- Cs₂O₂S₂W [C2/c, no. 15], -2.25% biaxial strain parallel to (001): DFT (PBEsol) softest optical mode frequency at q = 0 (negative if unstable) 23.08 cm^-1, one-third of the trace of the high-frequency dielectric tensor 3.424, mean long-wavelength refractive index 1.851
- RaS [Fm-3m]: optB88-vdW atomic volume 35.7 Å^3/atom
- body-centered tetragonal In, +3% biaxial strain parallel to (100): rev-vdW-DF2 (remark: doubtful) E(ε) − E(0) 9.023 meV/atom
- Cu₂MgS₄Sb [I4̄2m, no. 121]: vdW-DF3-opt1 atomic volume 21.0 Å^3/atom